Simulation summary

HISS predicts that near-interface In_Hf in an a-HfO2/a-In3GaZn2O8 stack (2.1 Å into the amorphous HfO2 from interface 1, at a site bonded to 8 O) (remark: one site in one model; involves a charge at which the stack's own anions bond to each other; the same calculation in HSE06 missed its lab check) has a (+1/-1) charge transition level above the VBM of amorphous In3GaZn2O8 of 1.43 eV.
TASK gives near-interface oxygen vacancy in a-Al2O3/a-In3GaZn2O8 (1.3 Å into the amorphous Al2O3 from interface 1) (remark: one site in one model; one charge is only metastable; the defect moves or rebonds away from this site; a lower state of another sort isn't counted; a lower structure may be missing; the same calculation in HSE06 missed its lab check) a (+2/+1) charge transition level above the VBM of amorphous In3GaZn2O8 of 2.76 eV and a (+2/0) charge transition level above the VBM of amorphous In3GaZn2O8 of 2.34 eV.